DFT results

Cu<sub>2</sub>RuH<sub>6</sub> (Fm-3m) by r2SCAN meta-GGA → QTAIM atomic charge q(H) -0.21 e
RuMg<sub>2</sub>H<sub>6</sub> (Fm-3m) by r2SCAN meta-GGA → QTAIM atomic charge q(H) -0.50 e
AuNa<sub>2</sub>H<sub>6</sub> (Fm-3m) by r2SCAN meta-GGA → QTAIM atomic charge q(H) -0.28 e
MgRh3H4 (P4/mmm) by r2SCAN meta-GGA → QTAIM atomic charge q(H) -0.16 e
CrCs<sub>2</sub>H<sub>5</sub> (P4/mmm) by r2SCAN meta-GGA → QTAIM atomic charge q(H) -0.58 e
RhPd2H5 (I-4m2) by r2SCAN meta-GGA → QTAIM atomic charge q(H) -0.13 e
PtNa<sub>2</sub>H<sub>6</sub> (Fm-3m) by r2SCAN meta-GGA → QTAIM atomic charge q(H) -0.29 e
CdCs<sub>3</sub>H<sub>5</sub> (I4/mcm) by r2SCAN meta-GGA → QTAIM atomic charge q(H) -0.57 e